Computed values

Task: estimate the r2SCAN ΔSCF on r2SCAN+rVV10 geometries result for a surface Ni atom (bonded to H and 4 Si, and to Al of the adsorbate; 0.2 Å above the adsorbate-free surface's top heavy atom) beside intact adsorbed AlH3(NMe3) on clean NiSi(010) slab (Miller indices referred to the Pnma cell with b shortest) (coverage 0.89 per nm²) (remark: its lab check passed, but had no case like this; the thin slab distorts; the surface is metastable, as it has a lower form; its calibration, in a metal, may not carry over; at best metastable, as a reacted form is lower).
Answer: core-level Ni 2p3/2 binding energy (from the Fermi level, calibrated to one measured line) 853.45 eV

Task: estimate the RPBE ΔSCF on r2SCAN+rVV10 geometries result for a surface Ni atom (bonded to 6 Al and 4 Ni, and to Cl of the adsorbate; 0.2 Å below the adsorbate-free surface's top heavy atom; one of 2 alike) beside reacted MoOCl4 (split into Cl3MoO (on Al and Ni) and Cl (on Al and Ni)) on clean NiAl(110) surface (coverage 1.08 per nm²) (remark: its lab check passed, but had no case like this; other products may be lower).
Answer: core-level Ni 2p3/2 binding energy (from the Fermi level, calibrated to one measured line) 852.43 eV and core-level Ni 2p3/2 binding-energy shift (relative to the substrate's own line) -0.44 eV